First-principles data

| Compound | Symmetry | Case | Theory | Remark | Result | observed |
|---|---|---|---|---|---|---|
| CsRbSnI6 | F-43m | - | r²SCAN | - | volume 45.4 Å³/atom | - |
| rock-salt BaSe(0 0 1) surface | - | 16.4 Å thick film | HSE06+D3(BJ) | - | computed band gap 2.66 eV | bulk BaSe (Fm-3m): band gap = 3.7 eV |
| SSeW | R3m | freestanding sheet, 2 layers thick | PBE+D3(BJ) | doubtful | ionization energy 4.33 eV | - |
| GeSi2C2Sn | P3m1 | neutral Si vacancy (next to 4 Ge), 36-atom cell | r²SCAN | - | mean outward shift of the defect site's first shell of neighbours -0.372 Å; largest shift of a host atom 0.394 Å | - |
| PtSi<sub>2</sub>Ti(0 1 0) surface | Pmc2<sub>1</sub> | 14.0 Å thick film | GGA-PBE | - | mean distance to the nearest neighbour 2.424 Å; distance between the film's outermost nuclei 13.50 Å; shortest distance between two atoms 2.364 Å | - |
| cubic CdF<sub>2</sub>(1 1 1) surface | - | 9.5 Å thick film | GGA-PBEsol | - | ionization energy 8.31 eV | CdF2 (Fm-3m): ionisation energy = 11.7 eV (photoemission threshold, Ar-sputtered and annealed surface, UPS) |
| Ba<sub>3</sub>HfO<sub>9</sub>Ti<sub>2</sub> | Cm | neutral oxygen vacancy defect (site 1 of 6), pure-element reservoirs, 30-atom supercell | SevenNet-0 (machine-learned potential) | - | formation energy 5.01 eV | - |
| Ge<sub>3</sub>Si | P3m1 | - | GGA-PBE | - | volume 23.0 Å³/atom | - |